Task: estimate the PBE0@PBE result for the (010) ordered Mg0.25Zn0.75O surface in Cm (6.5 Å film).
Answer: ionization potential 7.79 eV

Q: What does rSCAN give for the (11-20) surface of CdHgTe2 in P3m1 (4.6 Å film)?
A: The ionization potential is 5.65 eV.

Task: estimate the DFT-PBEsol result for the (10-10) Pb6SeTe5 surface in P-3m1 (7.8 Å film).
Answer: ionization potential 4.67 eV

Task: estimate the DFT-PBE result for the (010) ordered Hf0.5Zr0.5O2 surface in P2_1/m (7.1 Å film).
Answer: ionization potential 5.93 eV

Task: estimate the DFT (LDA) result for a two-dimensional crystal of MnS2 in P-1 (1 layer).
Answer: ionization potential 5.87 eV

Task: estimate the DFT-PBE result for the (11-20) ordered In0.5Al0.5P0.5Sb0.5 surface in P3m1 (4.3 Å film).
Answer: ionization potential 5.27 eV

Task: estimate the PBE+D3(BJ) result for the (0001) K2O surface in P-3 (9.1 Å film).
Answer: ionization potential 1.64 eV

Task: estimate the DFT (LDA) result for the (100) surface of InGaAlN3 in P21 (9.8 Å film).
Answer: ionization potential 5.68 eV

Task: estimate the DFT-r2SCAN result for the (11-20) surface of wurtzite InSb in P63mc (7.0 Å film).
Answer: ionization potential 5.13 eV
When InSb (F-43m) is measured, the ionisation energy is 4.77 eV (photothreshold).

Q: What does RPBE give for the (001) BaS2 surface in Cmcm (6.0 Å film)?
A: The ionization potential is 3.81 eV.

Task: estimate the PBEsol+D3 result for the (100) rutile-type MgF2 surface (4.7 Å film).
Answer: ionization potential 9.15 eV

Q: What does BLYP give for the (11-20) surface of InGaAs2 in P3m1 (6.2 Å film)?
A: The ionization potential is 4.89 eV.